Calculations on rhombohedral RbLi2SbBr6 [R-3, no. 148] with PET-OMAD-S (machine-learned potential) yield a volume of 33.4 Å³ per atom.
With r2SCAN meta-GGA, we obtain for GaIn4P2As3 [Imm2] (+2% biaxial strain in the (001) plane) a lowest optical phonon at the zone centre (negative if imaginary) of 47.97 cm⁻¹.
Calculations on tetragonal ZrAl2Ga [I4/mmm, no. 139] with DFT (PBEsol) yield a formation energy of -0.52 eV per atom.
With DFT-LDA, we obtain for W2SnSe3S2Te [Cm] (remark: doubtful: it includes the strain energy of another functional's geometry) a formation energy of -0.37 eV per atom.
With WC, we obtain for A15 Fe [Pm-3n, no. 223] a density of states within about 0.2 eV of the Fermi level of 1.189 states/eV per atom, a spin polarisation near the Fermi level of -5.13 % and a largest spin moment on one atom of 2.306 μB. In the lab, Fe (γ (fcc)) shows an ordered moment of 0.7 μB (for Fe, precipitates in fcc copper, 1.5-4.6 K, neutron diffraction).
With DFT-LDA, we obtain for trigonal HfZr2MoN4 [P3m1, no. 156] a volume of 10.9 Å³ per atom.
Calculations on rhombohedral MgLa2SiO6 [R-3, no. 148] with DFT (PBEsol) yield a hole mass (harmonic mean over directions) of 1.758 m_e, an elastic constant C11 of 262.2 GPa, an elastic constant C13 of 100.4 GPa, an elastic constant C33 of 351.4 GPa and an elastic constant C44 of 88.32 GPa.
Calculations on monoclinic TaNbPt2Pd8 [C2/m, no. 12] (+4.5% axial strain in the [100] direction) with HSEsol+SOC yield a calculated band gap of 0.00 eV.
With PET-OMat-S (machine-learned potential), we obtain for hexagonal Pd2Ni3In3 [P-62m, no. 189] (remark: without LO-TO splitting) a highest zone-center phonon frequency of 230 cm⁻¹.
Calculations on tetragonal HfNb3Zn4 [I4/mmm, no. 139] with vdW-DF-cx (remark: without LO-TO splitting) yield a highest zone-center phonon frequency of 257 cm⁻¹.
Calculations on rhombohedral Cs2SN2 [R-3m, no. 166] with DFT-LDA yield a hole mass (harmonic mean over directions) of 1.545 m_e, a shear modulus (Hill average) of 12.07 GPa, a Young's modulus (Hill average) of 30.88 GPa, an elastic constant C11 of 40.93 GPa and an elastic constant C12 of 16.80 GPa.
Calculations on trigonal Ba3SrTa2S9 [P-3m1, no. 164] with r2SCAN meta-GGA yield a volume of 27.3 Å³ per atom.
Calculations on orthorhombic Cd3HgSeTe3 [Pmm2, no. 25] with Stillinger-Weber (force field) yield a volume of 32.2 Å³ per atom.
Calculations on monoclinic Mg2Sc2MoWO8 [C2/m, no. 12] with vdW-DF2 (remark: not the ground state; doubtful: the run may have ended in a false, metastable or unconverged electronic or spin state) yield a net magnetic moment of 0.00 μB per atom.
Calculations on wurtzite MgSe [P63mc, no. 186] (+1.5% axial strain in the [11-20] direction) with SevenNet-0+D3(BJ) (machine-learned potential) yield an energy relative to the unstrained cell of 0.787 meV/atom and a uniaxial stress, positive in tension of 0.661 GPa.
With HSE06 hybrid DFT, we obtain for trigonal CaVZnF6 [P312, no. 149] ((0001)-plane biaxial strain: +1.2%) a lowest optical phonon at the zone centre (negative if imaginary) of 122.4 cm⁻¹.
With MEAM (force field), we obtain for cubic CrMn2Ni [Fm-3m, no. 225] a volume of 11.9 Å³ per atom.
With DFT (PBEsol), we obtain for Nb3Au [Pm-3n] a density of states within about 0.2 eV of the Fermi level of 1.432 states/eV per atom, a shear modulus (Hill average) of 69.50 GPa, a Young's modulus (Hill average) of 187.0 GPa, an elastic constant C11 of 371.5 GPa, an elastic constant C12 of 117.1 GPa and an elastic constant C44 of 45.25 GPa.
With HSE03, we obtain for rhombohedral KLi6AsO6 [R-3m, no. 166] a calculated smallest direct gap of 4.548 eV.
Calculations on monoclinic K2ScSbTe3S [Pm, no. 6] (+1.2% axial strain in the [001] direction) with DFT (PBEsol) yield a lowest optical phonon at the zone centre (negative if imaginary) of 46.12 cm⁻¹, a mean electronic relative permittivity of 9.654 and a long-wavelength refractive index (mean over directions) of 3.107.
Calculations on LaAg2ZnIn [Cmcm] with DFT (PBEsol) yield a density of states within about 0.4 eV of the Fermi level of 0.657 states/eV per atom and a highest zone-centre vibration of the computed cell of 217.5 cm⁻¹.
Calculations on orthorhombic Ba2AuSb [Amm2, no. 38] with PET-OMat-S (machine-learned potential) yield a volume of 38.0 Å³ per atom.
Calculations on tetragonal K2CdPbO4 [I-42m, no. 121] with DFT (PBEsol) yield a lowest optical phonon at the zone centre (negative if imaginary) of 73.13 cm⁻¹.
Calculations on orthorhombic InScO3 [Imma, no. 74] (with the lattice vectors of YScO3) with HSE06 hybrid DFT yield a mean distance to the nearest neighbour of 2.074 Å and a mean distance from the In site to its 5 nearest neighbours of 2.197 Å.
Calculations on θ-MnN [I4/mmm] (+2.4% biaxial strain in the (001) plane, other dimensions held) with DFT (PBEsol) yield a net magnetic moment of 0.00 μB per atom.
Calculations on orthorhombic ZnRuGa [Cmcm, no. 63] with r2SCAN meta-GGA yield a formation energy of -0.18 eV per atom.
With rVV10, we obtain for tetragonal MgBeSn2As4 [I-4, no. 82] a calculated band gap of 0.23 eV.
With HSE06 hybrid DFT, we obtain for tetragonal ordered Ba0.25Sr0.75S [P4/mmm, no. 123] a calculated smallest direct gap of 3.201 eV.
Calculations on orthorhombic Ra3SrO4 [Cmmm, no. 65] with mBJ yield a hole mass (harmonic mean over directions) of 1.003 m_e.
Calculations on rhombohedral Na2PtI6 [R-3, no. 148] (+3% axial strain in the [11-20] direction) with rVV10 (remark: without LO-TO splitting) yield a highest zone-center phonon frequency of 163 cm⁻¹.
Calculations on tetragonal CuMnAs [P4/nmm, no. 129] ((001)-plane biaxial strain: -3%) with HSE12 (remark: not the ground state; doubtful: it relaxed to a cell whose proportions differ from the given one's by over 8%) yield a volume of 15.8 Å³ per atom.
With DFT (PBEsol), we obtain for HgZn3STe3 [P3m1] a shear modulus (Hill average) of 19.47 GPa, a Young's modulus (Hill average) of 51.75 GPa, an elastic constant C11 of 73.41 GPa, an elastic constant C12 of 38.31 GPa, an elastic constant C13 of 32.94 GPa and an elastic constant C33 of 101.0 GPa.